Calculations on Au₃Se₂ (P-42₁m) with PBE yield a density of states within about 0.2 eV of the Fermi level of 0.755 states/eV per atom.
Calculations on KCuH₃ (Pm-3m) (constrained to the KCrH₃ lattice) with LDA (VWN) (remark: doubtful) yield a density of states within about 0.2 eV of the Fermi level of 0.154 states/eV per atom.